Compound	Symmetry	Case	Theory	Remark	Result
WMoRuNi	Pmm2, orthorhombic	-	SevenNet-l3i5 (machine-learned potential)	-	volume per atom 14.3 A^3/atom
NbVPd₁₀	C2/m, monoclinic	-	PET-OMat-S (machine-learned potential)	without LO-TO splitting	ω_max(Γ) 222 cm^-1
Ti₄MoIr₃	I4/mmm, tetragonal	on the lattice of Hf4MoIr3	rev-vdW-DF2	-	density of states within about 0.2 eV of the Fermi energy 0.642 states/eV per atom
LiAlSe₂	Pmm2, orthorhombic	-	PET-MAD-S 1.6 (machine-learned potential)	-	energy relative to the ordered I4̄2d structure 21.42 meV per atom
Ru₂Ge	P6₃/mmc, hexagonal	-	LAK	-	calculated VBM–CBM gap 0.00 eV
C₂₂H₁₈O₂	P1̄, triclinic	at 4 GPa	HSE06+D3(BJ)	-	calculated VBM–CBM gap 2.86 eV
Ag₈Zr	I4/mmm, tetragonal	-	GFN1-xTB (tight binding)	without LO-TO splitting	ω_max(Γ) 147 cm^-1
RuSe₄	C2/m, monoclinic	-	PBEsol	-	volume per atom 20.5 A^3/atom
TiMnRh₂	P4/mmm, tetragonal	-	PBEsol+DMFT	not the ground state	maximum long-time d-shell magnetic moment in the paramagnetic phase 3.704 Bohr magnetons; largest instantaneous d-shell magnetic moment 3.845 Bohr magnetons
HgCuBrI	P3m1, trigonal	-	PBEsol	-	density of states within about 0.2 eV of the Fermi energy 0.886 states/eV per atom; avg. Fermi velocity v_F 2.142 10⁵ m/s
C₄H₁₂F₄O₂Se₂Sn₂	P1̄, triclinic	at 1 GPa	r2SCAN+D3(BJ)	-	minimum optical phonon frequency ω_min at the Γ point (imaginary modes negative) 55.25 cm^-1
Ti₃Mo₄	I4/mmm, tetragonal	-	EAM (force field)	-	volume per atom 16.3 A^3/atom
Ca₂HgO₂I₂	C2/m, monoclinic	on the lattice of Ca2HgO2Br2	HSE06	-	calculated VBM–CBM gap 3.37 eV
Ba3Sr3SnPb2Ge3	C2	-	HSE12s+SOC	-	volume per atom 34.9 A^3/atom
Pb₄H₆Cl₁₀Si₄	P1̄, triclinic	at 1.5 GPa	r2SCAN+D3(BJ)	-	minimum optical phonon frequency ω_min at the Γ point (imaginary modes negative) 25.86 cm^-1
KAu₂P	I4̄2d, tetragonal	+1.5% biaxial strain in the (001) plane	vdW-DF-C09	-	hole effective mass (harmonic mean over directions) 0.362 m_0
KVCl6	F-43m	-1% uniaxial strain along [111]	RS-DDH	-	calculated smallest valence-to-conduction band gap at the same k-point 2.752 eV
RhNi₃Pd₂	P4/mmm, tetragonal	on the lattice of RhPt3Pd2	PBEsol	-	net spin moment 0.65 μB per atom
NaLaTl₂I₆	R3, rhombohedral	-	PET-OMat-S (machine-learned potential)	-	minimum optical phonon frequency ω_min at the Γ point (imaginary modes negative) 26.93 cm^-1
Mn₅FePt₂Ni₈	P1̄, triclinic	-3% biaxial strain in the (001) plane	r2SCAN	-	density of states within about 0.4 eV of the Fermi energy 0.550 states/eV per atom; spin polarization near E_F -35.66 %; largest atomic spin magnetic moment 3.723 Bohr magnetons
Cs₂RbRhO₆	Fm3̄m, cubic	-	MS2	doubtful: it includes the strain energy of another functional's geometry	enthalpy of formation -0.63 eV atom⁻¹
Hf₈Ru₃Ni	P4/mmm, tetragonal	-	PET-OMat-S (machine-learned potential)	-	minimum optical phonon frequency ω_min at the Γ point (imaginary modes negative) 29.79 cm^-1
Cd₅Zn₂Se₃Te₄	Imm2, orthorhombic	-	PBEsol	-	mass per unit volume 7.150 g cm⁻³; mean nearest-neighbor separation 2.801 Å; lattice parameter a 4.016 Å; b 5.780 Å; c-axis lattice parameter 28.82 Å; mean bond length between the Cd site and its 6 nearest neighbours 2.925 Å
TeSO₄	C2/c, monoclinic	-	HSE06+D3	-	volume per atom 20.1 A^3/atom
Ta₅Hf₃	P4/mmm, tetragonal	-	PET-OMAD-S (machine-learned potential)	-	enthalpy of formation 0.11 eV atom⁻¹
BaBiCuS3	Cmcm	-	HSE06	-	calculated smallest valence-to-conduction band gap at the same k-point 2.426 eV
CrV₂MoN₄	P3̄m1, trigonal	+2% biaxial strain in the (0001) plane	LDA	-	density of states within about 0.2 eV of the Fermi energy 0.414 states/eV per atom
Ir₅Zn₃	Cmmm, orthorhombic	-	PBEsol	doubtful	mass per unit volume 17.33 g cm⁻³
α-MgCl2	R-3m	-	rev-vdW-DF2	-	bulk modulus K 24 GPa
In₄NP₃	P3m1, trigonal	-	PBEsol	-	bulk modulus K 74 GPa
In₄GaP₅	I4̄, tetragonal	-	HISS	-	electron band mass 0.11 m_0
Heusler Co₂MnGa	Fm3̄m, cubic	+3.6% biaxial strain in the (001) plane, other dimensions held	PET-OMat-S (machine-learned potential)	-	E(ε) − E(0) 33.70 meV per atom; ⟨σ_∥⟩ (tension positive) 11.66 GPa